HSE06 run on interstitial H atom in the vicinity of the a-La2O3/a-SiO2 interface, at a depth of 1.6 Å in amorphous La2O3 from interface 2, bonded to 1 La + 1 O for q = +1 and to 3 La for q = -1 (remark: one site in one model; a metastable level; the H stays a proton, with its electrons on the stack's own atoms; this method missed its lab check) finished: ε_vert(0→+1) − E_VBM(a-La2O3) = 3.11 eV, relaxation energy after the vertical transition from charge 0 to +1 = 1.06 eV, mass-weighted distortion ΔQ (+1/0) = 5.5 amu^½ Å